According to DD-RSH-CAM, CdSnF6 (space group P312) (on the lattice of MgSnF6) has a calculated smallest direct gap of 10.47 eV. At the r²SCAN level, MgV2O6 (space group C2/m) (+1.6% biaxial strain in the (001) plane) (remark: doubtful: this method may have relaxed the cell to another structure than the given one) shows a calculated smallest direct gap of 3.084 eV. At the r2SCAN+SOC level, rhombohedral ordered Rb₀.₅Li₀.₅Br (space group R3̄m) shows a calculated smallest direct gap of 4.660 eV. At the WC level, half-Heusler ScPtSb (space group F-43m) (-3% biaxial strain in the (110) plane) shows a calculated smallest direct gap of 0.740 eV. According to HSE06, tetragonal magnesium oxide (MgO) (space group P4₂/mnm) has a calculated smallest direct gap of 5.131 eV. When MgO (magnesia, Fm-3m) is measured, the band gap is 7.8 eV. At the DD-RSH-CAM level, TlAlS2 (space group C2/c) shows a calculated smallest direct gap of 2.910 eV. At the PBEsol level, cubic CsKGeCl₆ (space group F4̄3m) shows a calculated smallest direct gap of 1.975 eV. According to DD-r2SCANH, tetragonal Hg₂SiS₄ (space group I4̄2m) has a calculated smallest direct gap of 2.652 eV. According to HSE06, rhombohedral lanthanum oxide (La₂O₃) (space group R3̄c) has a calculated smallest direct gap of 5.473 eV. Measurements on La2O3 (C-form, Ia-3) find an optical gap of 5.6 eV (film, onset of strong absorption, UV absorption edge). According to HSE06, orthorhombic ordered AlAs₀.₆Sb₀.₄ (space group Imm2) has a calculated smallest direct gap of 1.375 eV. At the HSE06 level, trigonal B₄N₂PAs (space group P3m1) (remark: doubtful) shows a calculated smallest direct gap of 0.616 eV. According to GW (G0W0@PBE), tetragonal cesium zinc tin telluride (Cs₂ZnSnTe₄) (space group I4̄2m) has a calculated smallest direct gap of 2.412 eV.